Simulation summary

At the r²SCAN+rVV10 level, La2PtCu [Amm2, No. 38] shows a calculated E_gap of 0.00 eV.

At the WC level, MgLaCuZn [F-43m, No. 216] (in the MgScCuZn lattice) shows a calculated E_gap of 0.00 eV.

According to vdW-DF2, Mo3S2SeTe3 [Cm] (at 6 GPa) has a calculated E_gap of 0.52 eV.

At the PBEsol level, NaAlAsH [P6_3mc, No. 186] (+2% axial strain in the [11-20] direction) shows a calculated E_gap of 1.71 eV.

At the PBEsol level, Ti2As [I4/mmm, No. 139] shows a calculated E_gap of 0.00 eV.

According to PBEsol0, CdZn4S4Te [R3m, No. 160] has a calculated E_gap of 1.67 eV.

According to rev-vdW-DF2, Ti2NbN3 [Immm] has a calculated E_gap of 0.00 eV.

At the HSE06 level, Sc2InAl2N5 [R-3m, No. 166] (at a pressure of 4 GPa) shows a calculated E_gap of 1.96 eV.